Computed values

We ran r2SCAN on an O atom (bonded to 1 Ga and 2 Zn at 1.78 to 2.02 Å) in amorphous InGaZnO4 of low density (5.24 g/cm³) (defect-free, quenched sample 8) (remark: such values missed their lab check; a learned potential made the glass) and found that its nuclear quadrupole coupling constant C_Q of ¹⁷O is 3.87 MHz and its quadrupolar asymmetry parameter η_Q is 0.77.
We ran TASK on a Ga vacancy with added 3 H near the interface of amorphous Al2O3 on amorphous InGaZnO4 (0.4 Å into the amorphous InGaZnO4 from interface 1) (remark: one site in one model; a metastable level in HSE06; includes a wider rearrangement of the stack; the same calculation in HSE06 missed its lab check) and found that its +4/+3 CTL referenced to the VBM of amorphous InGaZnO4 is 1.60 eV and its +3/+2 CTL referenced to the VBM of amorphous InGaZnO4 is 0.20 eV.